cubic silicon (Si) (Fd-3m, No. 227), Ta_Si at a Lomer edge dislocation, Burgers vector 1/2⟨110⟩, line along ⟨110⟩, glide plane (001), core structure: 5/7 ring, one defect per 15.4 Å of line / HSE06 on r2SCAN geometries (remark: not checked against measurements; the crystal between the cell's cores is strongly sheared) / most stable charge state at the dislocation core with the Fermi level at mid-gap 0.00 e / stable q (bulk site, E_F − E_V = E_g/2) 0.00 e / charge transition level ε(+1/0) at the dislocation core, relative to the bulk VBM 0.45 eV / bulk defect level (+1/0) above E_v 0.36 eV / bulk defect level (0/-1) above E_v 0.81 eV
hexagonal gallium(III) nitride (GaN) (P63mc, No. 186), H_i at a perfect screw dislocation on the basal plane, Burgers vector 1/3⟨11-20⟩, line along ⟨11-20⟩, core structure: shuffle set, in the middle of a six-membered ring, one defect per 12.7 Å of line / HSE06 on r2SCAN geometries (remark: not checked against measurements) / most stable charge state at the dislocation core with the Fermi level at mid-gap 1 e / stable q (bulk site, E_F − E_V = E_g/2) 1 e / charge transition level ε(+1/0) at the dislocation core, relative to the bulk VBM 2.48 eV / charge transition level ε(0/-1) at the dislocation core, relative to the bulk VBM 2.51 eV / bulk defect level (+1/-1) above E_v 2.84 eV
Ge (Fd-3m), Bi on Ge's site at the Lomer edge dislocation, Burgers vector 1/2⟨110⟩, line along ⟨110⟩, glide plane (001), core structure: 5/7 ring, one defect per 16.1 Å of line / HSE06 on r2SCAN geometries (remark: not checked against measurements; an electronic state is unsure; the crystal between the cell's cores is strongly sheared) / ground-state charge of the core-segregated defect, Fermi level 12% of the gap above the valence band edge 1 e / lowest-formation-energy charge state in the bulk crystal, E_F − E_V = 12% of E_g 1 e
one Ge interstitial in porous carbon-doped oxide (SiCOH) with a methyl-to-Si ratio of 2/3, E_F = E_g/2 above the VBM / PBEsol on r2SCAN geometries (remark: not checked against measurements; the glass is a bond-switching model; no lower charge was tried) / equilibrium charge state 0.00 e
one Y interstitial in porous carbon-doped oxide (SiCOH) with a methyl-to-Si ratio of 2/3, E_F = E_g/2 above the VBM / PBEsol on r2SCAN geometries (remark: not checked against measurements; the glass is a bond-switching model; a higher charge may be more stable) / equilibrium charge state 1 e
hexagonal silicon carbide (SiC) (P63mc, No. 186), tantalum replacing silicon at the carbon-core 90° Shockley partial basal dislocation, 4H polytype, Burgers vector 1/3⟨1-100⟩, line along ⟨11-20⟩, glide plane (0001), core structure: glide set, with the double-period reconstruction, one defect per 12.3 Å of line / HSE06 on r2SCAN geometries (remark: not checked against measurements) / most stable charge state at the dislocation core with the Fermi level at mid-gap -1 e / stable q (bulk site, E_F − E_V = E_g/2) 1 e / charge transition level ε(+1/-1) at the dislocation core, relative to the bulk VBM 1.56 eV / bulk defect level (+1/0) above E_v 2.51 eV / bulk defect level (0/-1) above E_v 3.13 eV
extra Mo atom in low-density amorphous SiO2, E_F = E_g/2 above the VBM / DD-PBE0 on r2SCAN geometries (remark: not checked against measurements; the glass is a bond-switching model; a higher charge may be more stable) / equilibrium charge state 1 e
an extra Ir atom in amorphous WO3, Fermi level at mid-gap / HSE06 on r2SCAN geometries (remark: not checked against measurements; a learned potential made the glass) / equilibrium charge state 3 e
Ni_i in amorphous WO3, E_F = E_g/2 above the VBM / HSE06 on r2SCAN geometries (remark: not checked against measurements; a learned potential made the glass) / equilibrium charge state 2 e
Co_i in amorphous Nb2O5, E_F = E_g/2 above the VBM / PBEsol on r2SCAN geometries (remark: not checked against measurements; a learned potential made the glass; this method may prefer other sites) / equilibrium charge state 3 e
Ti_i in amorphous Al3O3N, E_F = E_g/2 above the VBM / r2SCAN+rVV10 on r2SCAN geometries (remark: not checked against measurements; a learned potential made the glass) / equilibrium charge state 3 e
cubic gallium(III) arsenide (GaAs) (F-43m, No. 216), Au-on-Ga substitution at the As-core perfect 60° dislocation, Burgers vector 1/2⟨110⟩, line along ⟨110⟩, glide plane (111), core structure: glide set, with a 5/7 ring and a single period, one defect per 16.0 Å of line / HSE06 on r2SCAN geometries (remark: not checked against measurements) / most stable charge state at the dislocation core with the Fermi level at mid-gap 0.00 e / stable q (bulk site, E_F − E_V = E_g/2) -1 e / charge transition level ε(+2/0) at the dislocation core, relative to the bulk VBM 0.42 eV / charge transition level ε(0/-2) at the dislocation core, relative to the bulk VBM 0.93 eV / bulk defect level (+1/0) above E_v 0.02 eV / bulk defect level (0/-1) above E_v 0.36 eV
an extra Co atom in amorphous ZnSnO3, Fermi level at mid-gap / PBEsol on r2SCAN geometries (remark: not checked against measurements; a learned potential made the glass) / equilibrium charge state 3 e
single Mo impurity atom in glassy SiOₓ with x = 1.75, E_F = E_g/2 above the VBM / DFT (r2SCAN) (remark: not checked against measurements; the glass is a bond-switching model; no lower charge was tried) / equilibrium charge state 0.00 e